DFT results

Within ωB97M-V/SMD//B3LYP-D4, the reaction of the OH⁻ anion with GeH₂(SiH₃)–SiH₃ (model compound for SiGe) that cleaves the Ge–Si linkage in water (explicit solvation by 6 extra waters, 1 molar etchant, direct channel, not via an adduct) (remark: this method missed its lab check; ωB97M-V's barriers for Ge and SiGe are far above those from measured etch rates) is found to have an electronic part (gas phase) of the Gibbs activation barrier at 25 °C of 23.2 kJ/mol, a continuum solvation component of the Gibbs free energy barrier at 25 °C of 54.4 kJ/mol, a zero-point energy contribution to the Gibbs free energy of activation at 25 °C of -5.8 kJ/mol, a thermal enthalpy component of the free energy barrier at 25 °C of 1.5 kJ/mol and an activation entropy term −TΔS‡ at 25 °C of 47.7 kJ/mol.
aqueous-phase Si–Br bond breaking induced by the HF₂⁻ ion in Si(SiH₃)₃–Br (model cluster for halogen-etched silicon) (no extra explicit H2O, [etchant] = 1 M, associative mechanism) was studied in ωB97M-V/SMD//B3LYP-D4 (remark: this method missed its lab check; rough, as its top isn't a saddle; with so few waters the barrier may be far off), where its electronic part (gas phase) of the Gibbs activation barrier at 25 °C equals -113.2 kJ/mol, its continuum solvation component of the Gibbs free energy barrier at 25 °C equals 90.2 kJ/mol, its zero-point energy contribution to the Gibbs free energy of activation at 25 °C equals 4.7 kJ/mol, its thermal enthalpy component of the free energy barrier at 25 °C equals 0.6 kJ/mol and its activation entropy term −TΔS‡ at 25 °C equals 38.6 kJ/mol.